Computed values

Crystal, Space group, Theory, μ_0M_s [T], Spin polarization ratio at the Fermi level [%]
hexagonal Ti4AuInC2, "P-6m2, #187", r2SCAN, 0.050, -19